Computed values

formula  case  method  intrinsic atomic orbital charge on Sr [e]  intrinsic atomic orbital charge on the SO4 ligand [e]  mean intrinsic atomic orbital charge per water ligand [e]  intrinsic atomic orbital charge on the hydroxide ligand [e]  intrinsic atomic orbital charge on the most positive H [e]
aqueous [Sr(SO4)(OH)(H2O)5]⁻ ion  capped trigonal prismatic, singlet, ligand bound by 1 sulfuryl O; ligand, in any protonation state: sulfate  ωB97M-V/SMD//B3LYP-D4 with no outer waters  1.79  -1.76  -0.04  -0.82  0.427